| Formula | Case | Functional | Remark | Average chain tilt angle with respect to the surface normal [degrees] |
|---|---|---|---|---|
| adsorbate-free monoclinic HfO2(001) surface | ordered monolayer of the thiol C6H6S (R-SH → RS* + H*, R = phenyl, H* on a surface anion), packing density 2.53 molecules/nm², 2 per supercell | rev-vdW-DF2 | this kind of calculation missed its lab check; such tilts were far too large; includes a rearrangement of the surface | 47.5 |